Simulation summary

Compound, Symmetry, System, expt., Method, Remark, Result
CsKSe, F-43m, "(110)-oriented surface, 14.2 Å film", -, revTPSS, -, theoretical smallest direct gap 2.066 eV
K3Mn2Cl7, I4/mmm, "neutral K vacancy (12-fold site), 24-atom cell", -, PBE, -, net spin magnetisation per cell 19 Bohr magnetons; max. atomic spin moment ms 4.179 Bohr magnetons
MoW2N3, R32, "neutral Mo vacancy, 24-atom cell", -, r2SCAN, -, "near-Fermi-level density of states (DOS, window half-width ≈ 0.4 eV) 0.410 states/eV per atom"
magnesium diselenite (MgSe2O5), Pbcn, "neutral native Mg interstitial, 32-atom cell, from the pure elements", -, r2SCAN, -, E_form -1.75 eV
CoCu, P63/mmc, -, -, PBEsol, -, magnetization M 0.79 Bohr magnetons per atom
MnCo2Si, -, "(110) film, about 8 Å thick", -, PBEsol, -, magnetization M 1.09 Bohr magnetons per atom
CaCdBr4, P2/m, -, -, r2SCAN+D3(BJ)-ATM, -, V/N 30.8 Å³ per atom
In2GaSbAs2, P3m1, "neutral Ga antisite on the Sb site (next to 3 Ga and 1 In), 36-atom cell", -, r2SCAN, -, average outward breathing displacement of the defect's nearest neighbours -0.177 angstrom; maximum host-atom displacement Δr_max 0.243 angstrom
B2PN, P-4m2, "Si replacing B, 6.25% Si", -, r2SCAN, -, a 2.949 angstrom; unit cell dimension c 4.135 angstrom; average distance from the impurity site to the 4 nearest atoms 1.963 angstrom; relative change in mean atomic volume 3.207 %
rhombohedral Bi, R-3m, "(0001) surface, 7.8 Å film", Bi (R-3m): work function 4.4 eV (average over several experimental determinations), PBEsol, doubtful, work function φ 4.21 eV
GeBiSbTe4, C2/m, "sheet, 1 layer", -, rev-vdW-DF2, -, mean nearest-neighbor separation 2.963 angstrom; thickness excluding van der Waals radii 11.00 angstrom; a 4.295 angstrom; b 7.452 angstrom
ordered Zr0.5Ti0.5Se2, P2/m, -, -, r2SCAN+SOC, doubtful: it includes the strain energy of another functional's geometry, formation enthalpy -1.40 eV per atom
Ba2ZrRuO6, P4/mmm, -, -, r2SCAN, -, a 4.115 angstrom; unit cell dimension c 8.215 angstrom
TiVO4, Cmmm, "(010)-oriented surface, 6.5 Å film", -, LDA, -, "near-Fermi-level density of states (DOS, window half-width ≈ 0.2 eV) 0.332 states/eV per atom; spin polarization near the Fermi level 96.14 %; max. atomic spin moment ms 0.914 Bohr magnetons"
Ta2NbCN2, Amm2, "(010)-oriented surface, 18.5 Å film", -, PBEsol, -, "near-Fermi-level density of states (DOS, window half-width ≈ 0.2 eV) 0.386 states/eV per atom"
ordered PdGe0.5Si0.5, P21, "(100)-oriented surface, 9.8 Å film", -, PBEsol, -, mean nearest-neighbor separation 2.465 angstrom; height difference between the highest and lowest nuclei in the film 8.497 angstrom; shortest nearest-neighbor distance 2.391 angstrom